Pd3YSe4 (#223), neutral Pd-on-Se antisite, 32-atom supercell, referenced to the pure elements | r2SCAN | E_form 2.2 eV
TeSe2 (#5), neutral Te-on-Se antisite, 24-atom cell, Te-rich growth conditions | rVV10 | E_form 0.1 eV
Ag3Sc2 (#139), neutral Sc vacancy defect, 25-atom cell, Sc-rich growth conditions | PBEsol | E_form 2.3 eV
Sc2NO (#166), neutral O vacancy defect, 28-atom supercell, referenced to the pure elements | AM05 (remark: doubtful: it includes the strain energy of another functional's geometry) | E_form 6.3 eV
V2WTaS8 (#187), neutral S vacancy defect (site 4 of 4), 36-atom supercell, referenced to the pure elements | rVV10 | E_form 3.4 eV
K4Ag2SbBi (Amm2), neutral Bi-on-Sb antisite, 32-atom cell, from the pure elements | HSE06 (remark: doubtful: it includes the strain energy of another functional's geometry) | E_form 0.3 eV
CdMg4Te5 (#160), neutral Te vacancy defect (site 2 of 5), 30-atom supercell, referenced to the pure elements | HSE06 | E_form 4.0 eV
PtHf2Se4Te2, neutral Te vacancy defect (next to 3 Hf) in a sheet, 27-atom supercell, referenced to the pure elements | HSE06 (remark: doubtful) | E_form 2.2 eV
Pd2Co7Fe3 (#47), neutral H in an interstitial position, 36-atom supercell, referenced to the pure elements | MACE-MPA-0 (machine-learned potential) | E_form -0.1 eV
Y2Cu3Zn4Al (P-4m2), neutral Cu-on-Zn antisite (site 1 of 3), 40-atom cell, from the pure elements | r2SCAN | E_form 0.4 eV
AlMn5Nb4 (#123), neutral Mn vacancy defect (next to 6 Mn and 8 Nb), 40-atom supercell, referenced to the pure elements | PBEsol | E_form 1.9 eV
Fe9W2Hf (#166), neutral W vacancy defect, 36-atom supercell, referenced to the pure elements | mBEEF (remark: doubtful: it includes the strain energy of another functional's geometry) | E_form 2.7 eV
Ru2Ca2O7 (#74), neutral Ru vacancy defect (site 1 of 2), 44-atom supercell, referenced to the pure elements | HSE06 (remark: doubtful: it includes the strain energy of another functional's geometry) | E_form 10.3 eV
Ir4Ca3Ge4 (#217), neutral Ca vacancy defect, 33-atom supercell, referenced to the pure elements | optB88-vdW (remark: doubtful: it includes the strain energy of another functional's geometry) | E_form 2.4 eV
Hf2S3Se, neutral S vacancy defect (site 3 of 6) in a sheet, 36-atom supercell, referenced to the pure elements | PBEsol (remark: doubtful) | E_form 3.4 eV
Al3Ag2Co3 (#5), neutral Al-on-Ag antisite (next to 2 Ag, 5 Al and 5 Co), 32-atom supercell, referenced to the pure elements | PBEsol | E_form -1.0 eV
Ag3Pd2Pt (#164), neutral Pt-on-Ag antisite, 36-atom supercell, referenced to the pure elements | r2SCAN | E_form 0.2 eV
In6P5As (#25), neutral P vacancy defect (site 1 of 3), 24-atom supercell, referenced to the pure elements | SOGGA (remark: doubtful: it includes the strain energy of another functional's geometry) | E_form 2.6 eV
Pt12Mg3Ge (#123), neutral Mg-on-Pt antisite (site 3 of 5), 32-atom supercell, referenced to the pure elements | r2SCAN | E_form -0.7 eV
Sc2Te (#139), neutral H in an interstitial position, 30-atom cell, Sc-rich growth conditions | r2SCAN+D3(BJ)-ATM+SOC | E_form -0.8 eV
ZrMg3 (#123), neutral H in an interstitial position, 32-atom cell, Zr-rich growth conditions | optB86b-vdW (remark: doubtful: it includes the strain energy of another functional's geometry) | E_form -0.7 eV
Co4Fe3Si (#139), neutral Co vacancy defect, 32-atom supercell, referenced to the pure elements | MACE-MPA-0 (machine-learned potential) | E_form 1.6 eV
Zr2WMoC4 (P2/m), neutral Zr-on-Mo antisite, 32-atom cell, from the pure elements | HSE06 (remark: doubtful: it includes the strain energy of another functional's geometry) | E_form -2.1 eV
PdK5O2Br (#123), neutral Br-on-Pd antisite, 36-atom supercell, referenced to the pure elements | r2SCAN | E_form -0.1 eV